DFT results

Sr4Bi2S (space group I4/mmm) was studied in PBEsol (remark: without LO-TO splitting), where its maximum zone-center phonon frequency (no LO-TO splitting) equals 332 1/cm.
Within rev-vdW-DF2, PtN2O2 (space group R-3m) (remark: without LO-TO splitting) is found to have a maximum zone-center phonon frequency (no LO-TO splitting) of 2430 1/cm.
Within PET-OMat-S (machine-learned potential), Au5AgP (space group P4/mmm) (remark: without LO-TO splitting) is found to have a maximum zone-center phonon frequency (no LO-TO splitting) of 177 1/cm.
Within HSE06, AuZnGa2 (space group Cmcm) (remark: without LO-TO splitting) is found to have a maximum zone-center phonon frequency (no LO-TO splitting) of 215 1/cm.
Within MACE-MPA-0 (machine-learned potential), Co2Cu2NiAl5 (space group P-1) (remark: without LO-TO splitting) is found to have a maximum zone-center phonon frequency (no LO-TO splitting) of 348 1/cm.
Within PBEsol, ScZrNO2 (space group Imma) (remark: without LO-TO splitting) is found to have a maximum zone-center phonon frequency (no LO-TO splitting) of 753 1/cm.
YAg5 (space group C2/m) was studied in SevenNet-0 (machine-learned potential) (remark: without LO-TO splitting), where its maximum zone-center phonon frequency (no LO-TO splitting) equals 158 1/cm.
Within MACE-MPA-0 (machine-learned potential), Nb4CoNi3Si4 (space group Pm) (remark: without LO-TO splitting) is found to have a maximum zone-center phonon frequency (no LO-TO splitting) of 393 1/cm.
AgCu8 (space group C2/m) was studied in PET-OMat-S (machine-learned potential) (remark: without LO-TO splitting), where its maximum zone-center phonon frequency (no LO-TO splitting) equals 217 1/cm.
Within PET-OMat-S (machine-learned potential), V3Re2Al (space group P4/mmm) (remark: without LO-TO splitting) is found to have a maximum zone-center phonon frequency (no LO-TO splitting) of 342 1/cm.
UNi2P2O10 (space group P-1) was studied in r2SCAN (remark: without LO-TO splitting), where its maximum zone-center phonon frequency (no LO-TO splitting) equals 1093 1/cm.
Within HSE06, WPt6Sn (space group P4/mmm) (remark: without LO-TO splitting) is found to have a maximum zone-center phonon frequency (no LO-TO splitting) of 181 1/cm.
Within PET-OMat-S (machine-learned potential), Fe4Pt3Co (space group C2/m) (remark: without LO-TO splitting) is found to have a maximum zone-center phonon frequency (no LO-TO splitting) of 233 1/cm.
Within r2SCAN+D3(BJ), C10H20MgO12 (space group P-1) (at 1.5 GPa) (remark: without LO-TO splitting) is found to have a maximum zone-center phonon frequency (no LO-TO splitting) of 3622 1/cm.
Ba3AsClBr2 (space group P4/mmm) was studied in PET-OMat-S (machine-learned potential) (remark: without LO-TO splitting), where its maximum zone-center phonon frequency (no LO-TO splitting) equals 119 1/cm.
Within PET-OMat-S (machine-learned potential), TiNb4Mo (space group F-43m) (remark: without LO-TO splitting) is found to have a maximum zone-center phonon frequency (no LO-TO splitting) of 357 1/cm.